Computed values

* F-43m ZnTe(100) on I-42d CuAlTe2(001), fit 3: r2SCAN+rVV10 (remark: not checked against measurements) barrier height for holes going from ZnTe to CuAlTe2 -0.43 eV, barrier height for electrons going from CuAlTe2 to ZnTe -0.41 eV